| compound | space group | case | functional | ΔH_sol(P on N site) [eV] | E_sol(P_N) at the solubility limit [eV] | misfit volume of substitutional phosphorus on the nitrogen sublattice [Å^3] |
|---|---|---|---|---|---|---|
| MgTi5N6 | C2/m | P at infinite dilution | r²SCAN | 1.91 | 3.36 | 12.2 |